Compound; Symmetry; Method; Result
Al1 Ga1 In3 N5; Imm2, #44; HSE; theoretical band gap 1.4 eV
Co6 Ge6 Hf1; P6/mmm, #191; r²SCAN; density of states within about 0.4 eV of the Fermi level 0.567 states/eV per atom